Computed values

PBE+U predicts that tetragonal AgFeCrF6 [P42nm, tetragonal] has a formation energy of -2.46 eV per atom.
DFT (PBEsol) gives tetragonal VCd2Ge [P4/mmm, tetragonal] a formation energy of 0.20 eV per atom.
DFT (PBEsol) predicts that monoclinic KCrBi2O7 [C2, monoclinic] has a formation energy of -1.29 eV per atom.
PET-OMat-S (machine-learned potential) predicts that monoclinic AuGa2AlP4 [Pm, monoclinic] has a formation energy of -0.25 eV per atom.
PET-MAD-S 1.6 (machine-learned potential) gives Heusler AuCuZn2 [Fm-3m] a formation energy of -0.17 eV per atom.
DFT (PBEsol) predicts that rhombohedral GaAl3O6 [R32, rhombohedral] has a formation energy of -2.84 eV per atom.
When GaP (F-43m) is measured, the formation enthalpy is -24.4 kcal/mol (sphalerite, 298 K, dissociation pressure). PET-MAD-S 1.6 (machine-learned potential) gives zinc-blende GaP a formation energy of -0.52 eV per atom.
Measurements on NbGe2 (P6222) find a formation enthalpy of -20.8 kcal/mol (298 K). PET-OMAD-S (machine-learned potential) predicts that NbGe2 [I4/mmm] (started as MoSi2 type) has a formation energy of -0.36 eV per atom.
PBE+D3(BJ) gives HgZnSeTe [P3m1] a formation energy of -0.25 eV per atom.
SCAN predicts that monoclinic HfZr2SnS8 [C2/m, monoclinic] (remark: doubtful: it includes the strain energy of another functional's geometry) has a formation energy of -1.41 eV per atom.
MACE-MPA-0 (machine-learned potential) gives hexagonal Ta3SnSe6 [P63/mcm, hexagonal] a formation energy of -0.73 eV per atom.
r²SCAN+SOC predicts that orthorhombic TaW3 [Ama2, orthorhombic] (remark: doubtful: it includes the strain energy of another functional's geometry) has a formation energy of 0.06 eV per atom.
SevenNet-0 (machine-learned potential) predicts that trigonal TaNbC2 [P-3m1, trigonal] has a formation energy of -0.48 eV per atom.
PBE+D3 gives monoclinic Al4PAs2Sb [Pm, monoclinic] a formation energy of -0.41 eV per atom.
Measurements on AgAsSe2 (phase not stated) find a formation enthalpy of -54.4 kJ/mol (298 K, EMF). SevenNet-l3i5 (machine-learned potential) gives trigonal AgAsSe2 [P3m1, trigonal] a formation energy of -0.05 eV per atom.
DFT (PBE) predicts that Ti2IrPdSi4 [Pm] (remark: doubtful: it includes the strain energy of another functional's geometry) has a formation energy of -0.51 eV per atom.
r2SCAN meta-GGA predicts that monoclinic WMoSi4 [P2, monoclinic] (remark: doubtful: it includes the strain energy of another functional's geometry) has a formation energy of -0.33 eV per atom.
DFT-LDA gives paraelectric hexagonal YMnO3 [P63/mmc, hexagonal] (ferromagnetic configuration) (remark: doubtful: it includes the strain energy of another functional's geometry) a formation energy of -3.00 eV per atom.
DFT (PBE) gives hexagonal LiFe6P4 [P-6m2, hexagonal] a formation energy of -0.55 eV per atom.
SCAN predicts that cubic In2SiF6 [Fm-3m, cubic] has a formation energy of -2.69 eV per atom.
PET-MAD-S 1.6 (machine-learned potential) gives tetragonal LaAlPb [I41md, tetragonal] a formation energy of -0.51 eV per atom.
DFT (PBEsol) predicts that monoclinic CoNiSnS4 [Cm, monoclinic] has a formation energy of -0.41 eV per atom.
revPBE predicts that orthorhombic Al3PAs2 [Imm2, orthorhombic] has a formation energy of -0.55 eV per atom.
DFT-LDA predicts that rhombohedral MgB2SnO6 [R-3, rhombohedral] has a formation energy of -2.53 eV per atom.
SevenNet-l3i5 (machine-learned potential) gives orthorhombic Pb2AlNbO6 [Pmm2, orthorhombic] a formation energy of -2.08 eV per atom.
MACE-MPA-0 (machine-learned potential) gives orthorhombic Ti2SiGe [Pmmm, orthorhombic] a formation energy of -0.49 eV per atom.
DFT (PBEsol) gives Sn2GeAs4 [P21/m] a formation energy of 0.19 eV per atom.
DFT (PBE) predicts that cubic HfAl2 [Fd-3m, cubic] has a formation energy of -0.44 eV per atom.
DFT (PBEsol) gives tetragonal LiLa3In4 [I4mm, tetragonal] a formation energy of -0.47 eV per atom.
DFT-LDA predicts that orthorhombic Pt3Pd3Si2 [Pmmm, orthorhombic] (remark: doubtful: it includes the strain energy of another functional's geometry) has a formation energy of -0.41 eV per atom.
rev-vdW-DF2 predicts that CrFeBr4 [Cm] has a formation energy of -0.71 eV per atom.
WC predicts that InGa3Al2As6 [P3m1] has a formation energy of -0.34 eV per atom.